Simulation summary

Within r²SCAN+rVV10 shifted to the HSE06 gap, C8H14CaN4O8S2 in P-1 is found to have an index of refraction at 589 nm along a principal axis tilted 39° from b of 1.57, a refractive index at 589 nm at 39° to the c axis of 1.98 and an index of refraction at 589 nm along a principal axis tilted 54° from b of 2.01.

Within r²SCAN+rVV10, C₂₂H₁₂Br₂N₂O₂ in No. 7 is found to have an average volume per atom of 11.0 Å^3/atom.

Co₆OF₁₁ in No. 1 was studied in r²SCAN+U shifted to the HSE06 gap, where its direct absorption edge (α = 1 μm⁻¹) equals 2.90 eV, its computed absorption onset relative to the band gap equals 0.15 eV, its direct absorption edge (α = 10 μm⁻¹) equals 2.93 eV, its direct absorption coefficient at 589 nm equals 0.00 per μm and its ideal solar conversion efficiency of a 0.5 micron thick PV cell without phonon-assisted absorption equals 5.2 %.

Within r²SCAN shifted to the HSE06 gap+SOC, Fr₂TlSbBr₆ in No. 225 is found to have a direct absorption coefficient at 589 nm of 10 per μm and an ideal solar conversion efficiency of a 0.5 micron thick PV cell without phonon-assisted absorption of 20.0 %.

CrMnCoGe in No. 216 was studied in r2SCAN, where its real relative permittivity (n² − k²) at 633 nm equals 15 and its absorptive part ε2 of the complex permittivity for 633 nm light equals 27.

Within r2SCAN, Y₂Sc₂CSb₂ in No. 139 is found to have a site-averaged Y spin moment (incl. induced contributions) of 0.26 μB and a site-averaged Sc spin moment (incl. induced contributions) of 0.35 μB.

Within r2SCAN, Cu₂Ti₅S₁₀ in No. 2 is found to have a plasma frequency ωp of 2.37 eV, a Fermi velocity vF (rms) of 2.86 ×10⁵ m/s, a λ × ρ0 of 27.0 ×10⁻¹⁶ Ω m², a min. plasma freq. of 1.55 eV, a maximum plasma frequency of 2.81 eV and a figure of merit ρλ along the optimal transport axis of 19.6 ×10⁻¹⁶ Ω m².

Within r2SCAN, Ca₇Ga₃N₂ in No. 65 is found to have an elastic constant C11 of 106 GPa, an elastic constant C12 of 26.1 GPa, an elastic constant C13 of 30.6 GPa, an elastic constant C22 of 72.0 GPa, an elastic constant C23 of 30.8 GPa and an elastic constant C33 of 94.5 GPa.

Within r2SCAN, Sc6Ni7Zn16 in Fm-3m (remark: metallic, and in good metals electrons carry most of the heat) is found to have a bulk-to-shear modulus ratio of 2.38, a longitudinal wave speed cL of 5.20 km/s, a transverse speed of sound of 2.70 km/s, a Debye velocity of 3.02 km/s, a Debye temperature of 369 K and a κ_min of 0.99 W/(m K).

C₈H₂₈Cl₈N₄O₂Sn in No. 2 was studied in r²SCAN+rVV10, where its computed minimum vertical band gap in the presence of SOC equals 3.68 eV.

Within r²SCAN shifted to the HSE06 gap, Lu2Mo3O12 in Pbcn is found to have a long-wavelength refractive index of 1.79, a high-frequency dielectric constant ε∞ of 3.22, a real part of the complex refractive index at 589 nm of 1.83, a long-wavelength refractive-index anisotropy of 0.008, a birefringence Δn at 589 nm of 0.008 and an Abbe number of 29.

Within r2SCAN, CrNi₂Ir in No. 119 is found to have an occupation n_3d per Cr atom of 5.1, an EF-referenced center of mass of the occupied Cr 3d partial DOS of -2.36 eV, an occupation n_3d per Ni atom of 8.8, an EF-referenced center of mass of the occupied Ni 3d partial DOS of -2.04 eV, an occupation n_5d per Ir atom of 8.0 and an EF-referenced center of mass of the occupied Ir 5d partial DOS of -3.53 eV.

C₆H₁₈AsO₆P₃S₆ in No. 2 was studied in r²SCAN+rVV10, where its formation energy equals -0.52 eV atom⁻¹.

CaCuPu₂O₈ in No. 65 was studied in r2SCAN, where its computed min. direct gap equals 0.33 eV and its computed Eg^SOC equals 0.10 eV.

BaCaO2 in Pnma was studied in r2SCAN, where its band gap pressure coefficient equals -1.5 meV/GPa, its computed band gap volume deformation potential equals 0.12 eV, its computed volume deformation potential of the minimum direct band gap equals 0.12 eV and its bulk modulus B equals 83.4 GPa.

Within HSE06, Ca2NbWN5 in Cmc21 is found to have a computed band-gap energy of 2.76 eV.

C₁₇H₁₅NS in No. 4 was studied in r²SCAN+rVV10, where its modulus of the sulfur nuclear quadrupole coupling e²Qq/h equals 28.0 MHz and its maximum sulfur nuclear quadrupole resonance (NQR) frequency equals 14.9 MHz.

MgPdPt₄As in No. 123 was studied in r2SCAN, where its mean Bader charge on magnesium atoms equals 1.66 e, its mean Bader charge on palladium atoms equals -0.29 e, its mean Bader charge on platinum atoms equals -0.46 e and its mean Bader charge on arsenic atoms equals 0.46 e.

Within r2SCAN, ZrPt₁₂In₃ in No. 123 is found to have a Zr 4d partial density of states at the Fermi level per eV per Zr atom of 0.20, a Pt 5d partial density of states at the Fermi level per eV per Pt atom of 0.73, an In 5s partial density of states at the Fermi level per eV per In atom of 0.10 and an In 5p partial density of states at the Fermi level per eV per In atom of 0.094.

YRhIrGe2 in P4/nmm was studied in r2SCAN, where its L* equals 74, its CIELAB a* (+ red, − green) equals 0.00, its color parameter b* equals 3 and its C* equals 3.

BaAt2O7H2 in C2/c was studied in r2SCAN, where its shortest O–H distance equals 0.98 Å, its shortest At–O distance equals 1.92 Å and its shortest Ba–O distance equals 2.66 Å.

ZrTi₂SnC in No. 123 was studied in r2SCAN, where its Zr 4d partial density of states at the Fermi level per eV per Zr atom equals 0.36, its Ti 3d partial density of states at the Fermi level per eV per Ti atom equals 0.60, its Sn 5s partial density of states at the Fermi level per eV per Sn atom equals 0.004, its Sn 5p partial density of states at the Fermi level per eV per Sn atom equals 0.065 and its C 2p partial density of states at the Fermi level per eV per C atom equals 0.054.

Pt₄BiP in No. 12 was studied in r2SCAN, where its mean Bader charge on platinum atoms equals -0.34 e, its mean Bader charge on bismuth atoms equals 0.96 e and its mean Bader charge on phosphorus atoms equals 0.41 e.

Within HSE06, Mn₂Si₄O₁₁ in No. 2 is found to have a computed min. direct gap of 3.91 eV.

Hf₂IrGa₂ in No. 128 was studied in r2SCAN, where its formation energy equals -0.78 eV atom⁻¹.

Within r2SCAN, BaAu₃ in No. 47 is found to have an abs. cross section per particle volume (small sphere in water, 400–700 nm) of 18 μm²/μm³ and an abs. cross section per particle volume (small sphere in water, 700–1350 nm) of 9.0 μm²/μm³.

Within r2SCAN, CeAu₄Cd₂ in No. 139 is found to have an occupation n_5d per Ce atom of 2.4, an EF-referenced center of mass of the occupied Ce 5d partial DOS of -2.95 eV, an occupation n_4f per Ce atom of 1.2, an EF-referenced center of mass of the occupied Ce 4f partial DOS of -0.55 eV, an occupation n_5d per Au atom of 9.7 and an EF-referenced center of mass of the occupied Au 5d partial DOS of -4.69 eV.

Pd₁₄GaSn in No. 123 was studied in r2SCAN, where its ε2^inter(0.5 eV) equals 88, its ε2^inter(0.75 eV) equals 59, its ε2^inter(1 eV) equals 43, its ε2^inter(1.25 eV) equals 33, its ε2^inter(1.5 eV) equals 28 and its ε2^inter(2 eV) equals 18.

NaBaBSe3 in C2/m was studied in r²SCAN+rVV10, where its ΔE(VB1–VB2) equals 0.02 eV.

GdCuAl in P-62m was studied in r2SCAN (remark: metallic, and in good metals electrons carry most of the heat), where its bulk-to-shear modulus ratio equals 1.77, its longitudinal wave speed cL equals 4.58 km/s, its transverse speed of sound equals 2.60 km/s, its Debye velocity equals 2.89 km/s, its Debye temperature equals 321 K and its κ_min equals 0.76 W/(m K).

GaAl5 in P-3m1 was studied in r2SCAN, where its avg. Bader vol. (Ga) equals 18.5 Å^3 and its avg. Bader vol. (Al) equals 15.6 Å^3.

Within r2SCAN, Y₂GeS in No. 166 is found to have an average volume per atom of 23.6 Å^3/atom.